{"compound": "CaRuC", "space_group": "P4/nmm", "method": "PET-MAD-S 1.6 (machine-learned potential)", "Voigt–Reuss–Hill shear modulus [GPa]": 38.81, "E_VRH [GPa]": 98.70, "c11 [GPa]": 196.7, "c12 [GPa]": 77.73, "c13 [GPa]": 27.52, "c33 [GPa]": 78.16}
{"compound": "Co4Pt", "space_group": "I4/m", "method": "MEAM (force field)", "Voigt–Reuss–Hill shear modulus [GPa]": 69.19, "E_VRH [GPa]": 186.5, "c11 [GPa]": 291.2, "c12 [GPa]": 156.4, "c13 [GPa]": 166.9, "c33 [GPa]": 273.7}
{"compound": "Y2Pd6Si", "space_group": "R-3m", "method": "PET-MAD-S 1.6 (machine-learned potential)", "Voigt–Reuss–Hill shear modulus [GPa]": 41.57, "E_VRH [GPa]": 113.1, "c11 [GPa]": 188.7, "c12 [GPa]": 95.37, "c13 [GPa]": 114.4, "c33 [GPa]": 193.1}
{"compound": "ordered CdS0.6Se0.2Te0.2", "space_group": "Imm2", "method": "MACE-MPA-0+D3(BJ) (machine-learned potential)", "Voigt–Reuss–Hill shear modulus [GPa]": 11.77, "E_VRH [GPa]": 32.75, "ν_H": 0.391, "longitudinal wave speed c_L in a polycrystal [km s⁻¹]": 3.570, "speed of sound (shear waves, polycrystal) [km s⁻¹]": 1.508, "Debye temperature Θ_D from the average sound velocity [K]": 167.7}